Calculated properties

formula & symmetry & system & functional & remark & C$_{Q}$(⁴⁷Ti) [MHz] \\
\hline
rutile TiO$_{2}$ & P4$_{2}$/mnm & technetium substituting for titanium (Tc$_\text{Ti}$), charge -2, spin 3/2, about Cs symmetry, nucleus: Ti with 6 O at 1.87 to 2.02 Å, 3.56 Å from the atom with the most spin & PBEsol on HSE06 geometries & not checked against measurements; this charge is never the stable one & 24.3 \\